Simulation summary

[r2SCAN] In2P2S2Te3Se3 (space group P1): formation energy per atom = -0.28 eV per atom
[LDA] Hg3CdSSe3 (space group R3m) (remark: doubtful: it includes the strain energy of another functional's geometry): formation energy per atom = -0.20 eV per atom
[PBEsol] InGaAlN3 (space group Pmm2): formation energy per atom = -0.63 eV per atom
[HSE06] SrAgLiGe2 (space group I-4m2): formation energy per atom = -0.42 eV per atom
[BEEF-vdW] Si3C (space group R-3m): formation energy per atom = 0.29 eV per atom
[r2SCAN+D3(BJ)] Ba2PI (space group R3m) (remark: doubtful: it includes the strain energy of another functional's geometry): formation energy per atom = -1.78 eV per atom
[PBEsol] Ru5Ag3 (space group Amm2): formation energy per atom = 0.56 eV per atom
[HSE06] Cs2PdS2 (space group Immm): formation energy per atom = -1.00 eV per atom
[LDA] WCo2Ni (space group I4/mmm): formation energy per atom = -0.14 eV per atom
[BEEF-vdW] Pb2SnSe2Te (space group P3m1): formation energy per atom = -0.49 eV per atom
[PBEsol] Sr4Ag (space group Pm-3m): formation energy per atom = -0.07 eV per atom
[r2SCAN] Mg2LaHgP3 (space group P63/mmc): formation energy per atom = -0.88 eV per atom
[PBEsol] RbAgTe (space group P63/mmc): formation energy per atom = -0.61 eV per atom
[r2SCAN] K2MgGeSe2S2 (space group C2): formation energy per atom = -1.19 eV per atom
[PBEsol] Sc3NiCu2 (space group Cmmm): formation energy per atom = -0.35 eV per atom
[LDA] B3P2Sb (space group P-4m2): formation energy per atom = -0.06 eV per atom
[HSE06] Ca3GeO (space group Imma): formation energy per atom = -1.60 eV per atom
[WC] NaPtO6I (space group P312): formation energy per atom = -0.78 eV per atom
[r2SCAN+D3(BJ)] Na2ScGaS4 (space group I-4): formation energy per atom = -1.51 eV per atom
[BEEF-vdW] In4Se3S2 (space group C2/m): formation energy per atom = -0.49 eV per atom
[TPSS] MnGe4 (space group Im-3m) (remark: doubtful: it includes the strain energy of another functional's geometry): formation energy per atom = 0.15 eV per atom
[PBEsol] Cd4HgSSeTe3 (space group Cm): formation energy per atom = -0.40 eV per atom
[HSE06] Sc3Zn2Al (space group P-3m1): formation energy per atom = -0.44 eV per atom
[SevenNet-0 (machine-learned potential)] MoZnAl2 (space group I-4m2): formation energy per atom = -0.27 eV per atom